Simulation summary

| formula | symmetry | system | experiment | functional | remark | result |
|---|---|---|---|---|---|---|
| LiMnF3 | P6322 | - | - | HSE06 | not the ground state | largest atomic spin magnetic moment 4.654 Bohr magnetons |
| spinel magnesium cobaltite | - | - | - | r2SCAN | - | theoretical k-mesh bandgap (can be wider than the actual bandgap, values under 0.1 eV given as 0) 1.77 eV |
| boron nitride (BN) | Fmm2 | -1% [001] uniaxial strain | - | GFN1-xTB (tight binding) | - | lowest zone-center optical phonon frequency (negative if imaginary) 630.8 1/cm |
| silicon dioxide (SiO2) | C2/c | - | SiO2 (phase not stated): static permittivity 4 (298 K) | PBEsol | - | ε(0) 4.0 |
| NaInBr4 | R-3m | - | - | PET-MAD-S 1.6 (machine-learned potential) | - | lowest zone-center optical phonon frequency (negative if imaginary) -92.13 1/cm |
| In4Al2P5Sb | Pm | -3% [001] uniaxial strain | - | PET-OMAD-S (machine-learned potential) | - | cell volume per atom 24.5 A^3/atom |
| Ti2AlO4 | Fd-3m | P = 3 GPa | - | GFN1-xTB (tight binding) | - | theoretical VBM–CBM gap 0.00 eV |
| Cs2Cd2Sb2SeS5 | Cm | - | - | PBE+D3(BJ) | - | theoretical VBM–CBM gap 1.17 eV |